First-principles data

Within LDA, hexagonal AlInO<sub>3</sub> (P6<sub>3</sub>/mmc) is found to have a lowest zone-centre optic mode frequency (negative when imaginary) of 94.01 1/cm, an average ε<sub>∞</sub> of 3.929, a directionally averaged long-wavelength refractive index of 1.982 and an optical anisotropy Δn (n<sub>e</sub> − n<sub>o</sub>) of -0.061. trigonal HfSSe (P3m1) (+6.75% [1-100]/[0001] shear strain) was studied in rev-vdW-DF2, where its lowest zone-centre optic mode frequency (negative when imaginary) equals 97.24 1/cm. Within PBE+D4, rhombohedral ordered AlP<sub>0.5</sub>As<sub>0.5</sub> (R3m) is found to have a lowest zone-centre optic mode frequency (negative when imaginary) of 88.52 1/cm. rhombohedral ordered Si<sub>0.5</sub>Ge<sub>0.5</sub> (R3m) was studied in MACE-MPA-0 (machine-learned potential), where its lowest zone-centre optic mode frequency (negative when imaginary) equals 61.13 1/cm. A sheet of CoCl<sub>2</sub> was studied in PBE, where its lowest zone-centre optic mode frequency (negative when imaginary) equals 149.4 1/cm. Within PET-OMat-S (machine-learned potential), tetragonal TiCoNiSi<sub>2</sub> (I-4m2) is found to have a lowest zone-centre optic mode frequency (negative when imaginary) of 172.4 1/cm. Pb2TeS (R-3m) (-1.5% biaxial strain in the (0001) plane) was studied in PET-OMat-S (machine-learned potential), where its lowest zone-centre optic mode frequency (negative when imaginary) equals 21.06 1/cm. Within PBE, hexagonal Ta<sub>2</sub>ZrN<sub>3</sub> (P-62m) (cell parameters taken from Ta<sub>2</sub>NbN<sub>3</sub>) is found to have a lowest zone-centre optic mode frequency (negative when imaginary) of 173.0 1/cm.